Computed values

r²SCAN gives a Si dangling bond (backed by two C and one N) near the interface of nitrided SiO2 on 4H-SiC(11-20) (0.6 Å into the 4H-SiC from interface 2, total charge +1, reaction: Si-H + H on an anion → bare Si + H2) (remark: one path at one site in one model; the same calculation in HSE06 missed its lab check) an energy of the transition state relative to the neutral dangling bond alone, H2 in the gas and a hole at the valence edge of 4H-SiC of -0.82 eV and an energy of the final state relative to the neutral dangling bond alone, H2 in the gas and a hole at the valence edge of 4H-SiC of -1.14 eV.